According to GGA-PBEsol, a neutral Mn-on-Ni antisite in MnFe4Co2Ni (I4/mmm) (32-atom cell) has a density of states within about 0.4 eV of the Fermi level of 1.118 states/eV per atom, a spin polarisation near the Fermi level of -7.42 %, a net spin moment of the cell of 65.45 μB and a largest spin moment on one atom of 2.571 μB. According to GGA-PBEsol, Ir_V in magnesium vanadium oxide (MgVO3) (Cmcm) (site fraction 1/6) has a net spin moment of the cell of 4 μB and a largest spin moment on one atom of 0.735 μB.